First-principles data

1. surface reaction SiI2OCH3_ads → CH3O_ads + SiI2_ads on NbSi2(10-12), Si termination: harmonic transition-state theory on optB88-vdW//rev-vdW-DF2 (remark: the same calculation in rev-vdW-DF2 missed its lab check on barriers) log10 of the forward rate constant in s⁻¹ (200 °C) 10.0, log10 of the forward rate constant in s⁻¹ (300 °C) 10.5, log10 of the forward rate constant in s⁻¹ (400 °C) 10.8
2. MoO2(CH3)Br* + H* -> MoO2Br* + CH4* on Mo (321): harmonic transition-state theory on rev-vdW-DF2 (remark: this method missed its lab check on barriers; only an estimate, as no saddle converged) log10 of the forward rate constant in s⁻¹ (200 °C, per site at unit coverages) -1.0, log10 of the forward rate constant in s⁻¹ (300 °C, per site at unit coverages) 1.5, log10 of the forward rate constant in s⁻¹ (400 °C, per site at unit coverages) 3.2, log10 of the backward rate constant in s⁻¹ (300 °C, per site at unit coverages) 2.4
3. reaction Pt(MeCp)(CH3)2* → Pt(CH3)2* + (MeCp)* on Pt(111): harmonic transition-state theory on optB88-vdW//rev-vdW-DF2 (remark: the same calculation in rev-vdW-DF2 missed its lab check on barriers) log10 of the forward rate constant in s⁻¹ (200 °C) 11.1, log10 of the forward rate constant in s⁻¹ (300 °C) 11.6, log10 of the forward rate constant in s⁻¹ (400 °C) 11.9, log10 of the backward rate constant in s⁻¹ (300 °C, per site at unit coverages) 7.1
4. transfer of C2H4 from adsorbed Rh(C2H4) to the Rh(211) surface, leaving a Rh adatom: harmonic transition-state theory on optB88-vdW//rev-vdW-DF2 (remark: the same calculation in rev-vdW-DF2 missed its lab check on barriers; the saddle is mainly another motion than the bond's breaking) log10 of the forward rate constant in s⁻¹ (200 °C) 7.3, log10 of the forward rate constant in s⁻¹ (300 °C) 8.2, log10 of the forward rate constant in s⁻¹ (400 °C) 8.8, log10 of the backward rate constant in s⁻¹ (300 °C, per site at unit coverages) 8.4
5. reaction SiI* → I* + Si* on Ru/Si-terminated CsCl-type RuSi(110): harmonic transition-state theory on rev-vdW-DF2 (remark: this method missed its lab check on barriers) log10 of the forward rate constant in s⁻¹ (200 °C) 9.3, log10 of the forward rate constant in s⁻¹ (300 °C) 9.8, log10 of the forward rate constant in s⁻¹ (400 °C) 10.2, log10 of the backward rate constant in s⁻¹ (300 °C, per site at unit coverages) 8.7
6. SiH2N(CH3)2* → N(CH3)2* + SiH2* on Si-terminated tetragonal MoSi2(112): harmonic transition-state theory on r²SCAN+rVV10//rev-vdW-DF2 (remark: the same calculation in rev-vdW-DF2 missed its lab check on barriers) log10 of the forward rate constant in s⁻¹ (200 °C) 7.7, log10 of the forward rate constant in s⁻¹ (300 °C) 8.6, log10 of the forward rate constant in s⁻¹ (400 °C) 9.3, log10 of the backward rate constant in s⁻¹ (300 °C, per site at unit coverages) 7.6
7. the reaction Ta(HCl)(NH2)* → Ta(NH2)* + HCl* on N-terminated ε-TaN(10-11): harmonic transition-state theory on r²SCAN+rVV10//rev-vdW-DF2 (remark: the same calculation in rev-vdW-DF2 missed its lab check on barriers; freeing the products takes more than this barrier; the barrier may be far too high, as the path may not begin at the reactant's lowest pose; a reactant or product has no intact minimum; further bonds break past the saddle) log10 of the forward rate constant in s⁻¹ (200 °C) 7.4, log10 of the forward rate constant in s⁻¹ (300 °C) 8.2, log10 of the forward rate constant in s⁻¹ (400 °C) 8.8
8. surface reaction Al(CH3)2Cl(ads) + TaCl5(ads) → Al(CH3)2Cl2(ads) + TaCl4(ads) on Al-terminated Al3Ta(110): harmonic transition-state theory on optB88-vdW//rev-vdW-DF2 (remark: the same calculation in rev-vdW-DF2 missed its lab check on barriers; further bonds break past the saddle) log10 of the forward rate constant in s⁻¹ (200 °C, per site at unit coverages) 7.7, log10 of the forward rate constant in s⁻¹ (300 °C, per site at unit coverages) 8.7, log10 of the forward rate constant in s⁻¹ (400 °C, per site at unit coverages) 9.3
9. reaction Ir(Cp)* + H* → Ir* + CpH* on Ir(111): harmonic transition-state theory on RPBE//rev-vdW-DF2 (remark: the saddle is only one stage's, and another may be higher; DFT didn't follow the whole path) log10 of the forward rate constant in s⁻¹ (200 °C, per site at unit coverages) -18.3, log10 of the forward rate constant in s⁻¹ (300 °C, per site at unit coverages) -13.1, log10 of the forward rate constant in s⁻¹ (400 °C, per site at unit coverages) -9.4, log10 of the backward rate constant in s⁻¹ (300 °C, per site at unit coverages) 3.2
10. RuH2(PF3)3(ads) → RuH(PF3)3(ads) + H(ads) on Al-terminated RuAl(100): harmonic transition-state theory on rev-vdW-DF2 (remark: this method missed its lab check on barriers) log10 of the forward rate constant in s⁻¹ (200 °C) 11.2, log10 of the forward rate constant in s⁻¹ (300 °C) 11.5, log10 of the forward rate constant in s⁻¹ (400 °C) 11.7, log10 of the backward rate constant in s⁻¹ (300 °C, per site at unit coverages) 4.4
11. ligand-loss step on N/Ti-terminated TiN(100) (Ti(CH3CH(CH3)O)(NH)* → Ti(NH)* + CH3CH(CH3)O*): harmonic transition-state theory on r²SCAN+rVV10//rev-vdW-DF2 (remark: the same calculation in rev-vdW-DF2 missed its lab check on barriers) log10 of the forward rate constant in s⁻¹ (200 °C) -11.3, log10 of the forward rate constant in s⁻¹ (300 °C) -7.1, log10 of the forward rate constant in s⁻¹ (400 °C) -4.2, log10 of the backward rate constant in s⁻¹ (300 °C, per site at unit coverages) 6.8
12. CCHCHCHCHC* + O* -> CCHCHCCHC* + OH* on Ru (10-11): harmonic transition-state theory on optB88-vdW//rev-vdW-DF2 (remark: the same calculation in rev-vdW-DF2 missed its lab check on barriers) log10 of the forward rate constant in s⁻¹ (200 °C, per site at unit coverages) -0.8, log10 of the forward rate constant in s⁻¹ (300 °C, per site at unit coverages) 1.7, log10 of the forward rate constant in s⁻¹ (400 °C, per site at unit coverages) 3.5, log10 of the backward rate constant in s⁻¹ (300 °C, per site at unit coverages) 2.4